Crystal, Space group, System, Method, Average DOS within approximately ±0.4 eV of the Fermi level [states/eV per atom]
Y3Ru2Au, P4/mmm, "Cd substituting for Au, 1 in 4", DFT (LDA), 0.545
MnPt3Si4Y2, No. 115, -, r2SCAN+rVV10, 0.493